Calculated properties

At the r2SCAN level, Ru migration by the interstitial mechanism in NbN (P-6m2) shows a ruthenium Bader net charge in the minimum-energy state of -0.42 e, a local magnetic moment on Ru in the most stable configuration of 0.0 μB, a defect relaxation volume in the ground state of 22.8 Å3, a closest Ru-N contact in the lowest-energy structure of 1.91 angstrom and a closest Ru-Nb contact in the lowest-energy structure of 2.29 angstrom.

According to r2SCAN on r2SCAN+rVV10 geometries, a surface Ru atom (bonded to H and 9 Ru; level with the adsorbate-free surface's top heavy atom; one of 6 alike) beside reacted PH3 (split into P (on Ru) and 3 × H (on Ru)) on bare Ru(0001) surface (coverage 0.99 per nm²) (remark: other products may be lower) has an atoms-in-molecules (AIM) charge on Ru in the ground state of 0.02 e and a net Bader charge of the core-ionized ruthenium atom, core-hole charge included of -0.27 e.

According to r2SCAN, a substitutional Ru impurity at the Ti site in tetragonal TiAlN₂ (I4₁/amd, no. 141) (an ordered alloy) has a Ru Bader charge of 0.98 e, a Ru site moment, m(Ru) of 0.0 μB, a relaxation volume ΔV_rel of 0.1 Å3 and a minimum Ru-N distance of 2.12 angstrom.

According to r2SCAN on r2SCAN+rVV10 geometries, a surface Ru atom (bonded to 6 Al and 4 Ru, and to As of the adsorbate; 0.1 Å above the adsorbate-free surface's top heavy atom) beside intact adsorbed AsH3 on pristine RuAl(110) (coverage 1.00 per nm²) (remark: at best metastable, as a reacted form is lower) has an atoms-in-molecules (AIM) charge on Ru in the ground state of -1.77 e and a net Bader charge of the core-ionized ruthenium atom, core-hole charge included of -1.62 e.

According to r2SCAN, an additional ruthenium atom in the amorphous HfSiO₄ matrix (charge +1, mean over cells' lowest sites) (remark: a learned potential made the glass) has a net Bader charge of Ru of 0.75 e and a total spin magnetic moment of 2.3 μB.

At the r2SCAN level, an additional ruthenium atom in the amorphous GeSe₂ matrix (charge 0, mean over cells) (remark: a learned potential made the glass; a saddle is unconfirmed; an electronic state is unsure) shows a Bader charge of Ru at the transition state of migration of 0.27 e, a total magnetic moment at the transition state of migration of 0.7 μB, a nearest-neighbor distance of Ru at the transition state of migration of 2.31 angstrom and a deformation energy of the glass at the diffusion transition state of 3.37 eV.

According to r2SCAN+rVV10, one Ru atom on a free-standing graphene membrane with a N-substituted one-ring nanopore (6 C atoms missing, 6 rim atoms replaced by N) (where it lands) has a net Bader charge of Ru of 0.97 e and a shortest Ru-N distance of 2.29 angstrom.

According to r2SCAN, an additional ruthenium atom in the amorphous La₂O₃ matrix (charge +2, mean over cells) (remark: a learned potential made the glass; a saddle is unconfirmed) has a Bader charge of Ru at the transition state of migration of 0.94 e, a total magnetic moment at the transition state of migration of 2 μB, a nearest-neighbor distance of Ru at the transition state of migration of 1.96 angstrom and a deformation energy of the glass at the diffusion transition state of 4.61 eV.

According to r2SCAN, an additional ruthenium atom in the amorphous AlN matrix (charge +1, mean over cells) (remark: a learned potential made the glass) has a Bader charge of Ru at the transition state of migration of 0.04 e, a total magnetic moment at the transition state of migration of 1.7 μB, a nearest-neighbor distance of Ru at the transition state of migration of 2.03 angstrom and a deformation energy of the glass at the diffusion transition state of 3.22 eV.

According to r2SCAN, a substitutional Ru impurity at the N site in tetragonal Nb₄N₃ (I4/mmm, no. 139) (the lowest of the inequivalent sites) has a Ru Bader charge of -1.56 e, a Ru site moment, m(Ru) of 0.0 μB, a relaxation volume ΔV_rel of 16.4 Å3 and a minimum Ru-Nb distance of 2.39 angstrom.

According to r2SCAN, a substitutional Ru impurity at the Si site in tetragonal WSi₂ (I4/mmm, no. 139) has a Ru Bader charge of -0.54 e, a Ru site moment, m(Ru) of 0.0 μB, a relaxation volume ΔV_rel of 5.2 Å3, a minimum Ru-W distance of 2.50 angstrom and a minimum Ru-Si distance of 2.51 angstrom.

According to r2SCAN, Ru on Si's site in CoSi2 (Fm-3m) has a Ru Bader charge of -0.09 e, a Ru site moment, m(Ru) of 0.0 μB, a relaxation volume ΔV_rel of 3.2 Å3, a minimum Ru-Co distance of 2.30 angstrom and a minimum Ru-Si distance of 2.68 angstrom.

At the r2SCAN level, an additional ruthenium atom in the amorphous Nb₂O₅ matrix (charge +1, mean over cells' lowest sites) (remark: a learned potential made the glass; charge or spin leaves the guest in some cells) shows a net Bader charge of Ru of 1.16 e and a total spin magnetic moment of 1 μB.

At the r2SCAN on r2SCAN+rVV10 geometries level, a Ru atom (in C8H10O2Ru; bonded to 6 C, and to Ti of the surface) of the adsorbed product of the step Ru(dmbd)(CO)3 → Ru(dmbd)(CO)2* + CO* (dmbd = 2,3-dimethylbutadiene) on pristine TiN(100) (coverage 0.86 per nm²) (remark: the product may have lower forms) shows an atoms-in-molecules (AIM) charge on Ru in the ground state of 0.41 e, a net Bader charge of the core-ionized ruthenium atom, core-hole charge included of 0.08 e and a Bader electrons gained by the adsorbate upon core-hole creation (overestimates the charge transfer) of 0.69.

At the r2SCAN level, an additional ruthenium atom in the amorphous Si₄O₅N₂ matrix (charge +1, mean over cells) (remark: a learned potential made the glass) shows a Bader charge of Ru at the transition state of migration of 0.76 e, a total magnetic moment at the transition state of migration of 3 μB, a nearest-neighbor distance of Ru at the transition state of migration of 2.34 angstrom and a deformation energy of the glass at the diffusion transition state of 0.43 eV.

At the r2SCAN level, an additional ruthenium atom in the amorphous W₃₆Si₁₄N₅₀ matrix (relaxed from the largest voids, mean over sites) (remark: a learned potential made the glass) shows a net atomic charge of Ru from Bader analysis, saddle point of the easiest hop of 0.17 e, a QTAIM atomic volume of Ru at the saddle point of the hop with the smallest migration barrier of 17.0 Å3, a magnetic moment of Ru at the saddle point of the lowest-barrier hop of 0.1 μB and a nearest-neighbour distance of Ru at the saddle point of the lowest-barrier hop of 2.04 angstrom.

According to r2SCAN, a substitutional Ru impurity at the Zr site in cubic ZrN (Fm-3m, no. 225) has a Ru Bader charge of 0.13 e, a Ru site moment, m(Ru) of 0.0 μB, a relaxation volume ΔV_rel of 2.1 Å3, a minimum Ru-N distance of 2.08 angstrom and a minimum Ru-Zr distance of 2.62 angstrom.

At the r2SCAN level, an extra Ru atom in hydrogenated amorphous silicon nitride (SiN:H) with 20% H (charge +1, mean over cells' lowest sites) (remark: the glass is a bond-switching model) shows a net Bader charge of Ru of 0.19 e and a total spin magnetic moment of 1 μB.

According to r2SCAN, Ru on a lattice site in hexagonal Re (P6₃/mmc, no. 194) has a Ru Bader charge of -0.28 e, a Ru site moment, m(Ru) of 0.0 μB, a relaxation volume ΔV_rel of -1.3 Å3 and a minimum Ru-Re distance of 2.72 angstrom.

According to r2SCAN, Ru migration by the interstitial mechanism in Ta2N (P-31m) has a Bader atomic charge of ruthenium in the transition-state configuration of -1.13 e, a μ(Ru) at the transition state of 0.0 μB, a transition-state relaxation volume of 17.2 Å3, a minimum Ru-Ta distance at the transition state of 2.20 angstrom and a minimum Ru-N distance at the transition state of 2.76 angstrom.

According to r2SCAN, Ru_Ta in a-Ru₅₀Ta₅₀ (mean over sites) (remark: a learned potential made the glass) has a net Bader charge of Ru of -0.55 e, a Bader atomic volume of Ru of 17.1 Å3, a magnetic moment of the ruthenium atom, m(Ru) of 0.0 μB and a shortest interatomic distance from Ru of 2.55 angstrom.

According to r2SCAN on r2SCAN+rVV10 geometries, a Ru atom (bonded to H and 10 C) of intact adsorbed (2,4-dimethylpentadienyl)(ethylcyclopentadienyl)ruthenium on dried amorphous SiO₂ surface with strained, exposed Si and a free OH density of 1.4 nm⁻² (coverage 0.69 per nm²) (remark: one small patch, and a learned potential made the glass; the surface is metastable, as it has a lower form) has an atoms-in-molecules (AIM) charge on Ru in the ground state of 0.66 e, a net Bader charge of the core-ionized ruthenium atom, core-hole charge included of 0.39 e and a Bader electrons gained by the adsorbate upon core-hole creation (overestimates the charge transfer) of 0.11.

At the r2SCAN level, an additional ruthenium atom in the amorphous MgSiO₃ matrix (charge +1, mean over cells) (remark: a learned potential made the glass) shows an atoms-in-molecules charge of Ru in the pre-migration state of 0.69 e, an initial-state total magnetic moment for migration of 3 μB, a distance from Ru to its nearest atom at the start of migration of 2.10 angstrom and a strain energy of the glass in the initial state of migration of 0.75 eV.

At the r2SCAN level, the Ru–vacancy pair moving on the Ti sublattice in tetragonal Ti₂CN (I4₁/amd, no. 141) (an ordered alloy) shows a ruthenium Bader net charge in the minimum-energy state of 0.85 e, a local magnetic moment on Ru in the most stable configuration of 0.0 μB, a defect relaxation volume in the ground state of -1.9 Å3, a closest Ru-C contact in the lowest-energy structure of 2.07 angstrom and a closest Ru-N contact in the lowest-energy structure of 2.13 angstrom.

At the r2SCAN level, an additional ruthenium atom in the amorphous TiN matrix (relaxed from the largest voids, mean over sites) (remark: a learned potential made the glass) shows a net atomic charge of Ru from Bader analysis, saddle point of the easiest hop of -0.20 e, a QTAIM atomic volume of Ru at the saddle point of the hop with the smallest migration barrier of 16.6 Å3, a magnetic moment of Ru at the saddle point of the lowest-barrier hop of 0.0 μB and a nearest-neighbour distance of Ru at the saddle point of the lowest-barrier hop of 2.04 angstrom.

According to r2SCAN, Ru diffusion by exchange with a vacancy in cubic TiC (Fm-3m, no. 225) (on Ti's site, paired with a vacancy of Ti) has a Bader atomic charge of ruthenium in the transition-state configuration of 0.56 e, a μ(Ru) at the transition state of 0.0 μB, a transition-state relaxation volume of 4.6 Å3 and a minimum Ru-C distance at the transition state of 1.94 angstrom.

According to rev-vdW-DF2, single Ru atom on free-standing monolayer 1H-TaS₂ with one S of the top layer substituted by O (where it lands from above) has a net Bader charge of Ru of 0.17 e, a Hirshfeld moment on Ru of 0.00 μB, a total spin magnetic moment of 0 μB, a shortest Ru-O distance of 1.99 angstrom, a shortest Ru-S distance of 2.25 angstrom and a shortest Ru-Ta distance of 2.57 angstrom.

According to r2SCAN, an additional ruthenium atom in the amorphous Ru₅₀Ti₅₀ matrix (relaxed from the largest voids, mean over sites) (remark: a learned potential made the glass) has a net atomic charge of Ru from Bader analysis, saddle point of the easiest hop of -1.16 e, a QTAIM atomic volume of Ru at the saddle point of the hop with the smallest migration barrier of 20.2 Å3, a magnetic moment of Ru at the saddle point of the lowest-barrier hop of 0.0 μB and a nearest-neighbour distance of Ru at the saddle point of the lowest-barrier hop of 2.34 angstrom.

According to r2SCAN on r2SCAN+rVV10 geometries, a Ru atom (in C8H8O2Ru; bonded to 6 C, and to N of the surface) of the adsorbed product of the step Ru(chd)(CO)3 → Ru(chd)(CO)2* + CO (chd = 1,3-cyclohexadiene) on Si₃N₄(0001) (β phase, NH₂: 6.0 nm⁻², NH: 6.0 nm⁻²) (coverage 0.67 per nm²) (remark: the product may have lower forms) has an atoms-in-molecules (AIM) charge on Ru in the ground state of 0.77 e, a net Bader charge of the core-ionized ruthenium atom, core-hole charge included of 0.43 e and a Bader electrons gained by the adsorbate upon core-hole creation (overestimates the charge transfer) of 0.15.

According to r2SCAN, Ru migration by the vacancy mechanism in Os (P63/mmc) (on Os's site, paired with a vacancy of Os) has a Bader atomic charge of ruthenium in the transition-state configuration of 0.06 e, a μ(Ru) at the transition state of 0.0 μB, a transition-state relaxation volume of -1.5 Å3 and a minimum Ru-Os distance at the transition state of 2.40 angstrom.